When BaGa2 (P4/nmm, tetragonal) is calculated with DFT-r2SCAN, the elastic tensor component C33 is 32.36 GPa and the elastic tensor component C44 is 18.57 GPa.

When In5TlBi6 (P-4m2) is calculated with DFT (LDA), the lowest zone-center optical phonon frequency (negative if imaginary) is 24.29 1/cm.

We ran DFT-PBEsol on Ta3Zr2NbN3 (Cm, monoclinic) (+0.5% biaxial strain in the (001) plane) and found that its mean atomic volume is 13.9 Å3/atom.

We ran DFT-PBE on In2Al2BN5 (R3m, rhombohedral) (at 12 GPa) and found that its mean atomic volume is 11.0 Å3/atom.

When Ce2GdO3 (P-3m1, trigonal) is calculated with DFT-PBEsol, the polycrystalline shear modulus in the Voigt-Reuss-Hill approximation is 90.81 GPa, the VRH-averaged elastic modulus E is 229.3 GPa, the elastic tensor component C11 is 272.4 GPa, the elastic tensor component C12 is 87.19 GPa, the elastic tensor component C13 is 120.4 GPa and the elastic tensor component C33 is 246.6 GPa.

We ran DFT (LDA) on ordered KBr0.5I0.5 (P4/mmm, tetragonal) (remark: doubtful) and found that its hole conductivity effective mass (directional harmonic mean) is 0.904 m_e.

In experiments on In0.5Ga0.5P (alloy, F-43m), the band gap is 1.9 eV (298 K, direct, random alloy (disordered Ga/In)). When ordered In0.5Ga0.5P (P3m1, trigonal) is calculated with GW (G₀W₀@PBEsol), the calculated electronic band gap is 1.35 eV.

When Sc2Nb2AuAg (P-1, triclinic) (P-1 order) is calculated with optB86b-vdW, the D(E) averaged from about 0.4 eV below to about 0.4 eV above EF is 0.798 states/eV per atom.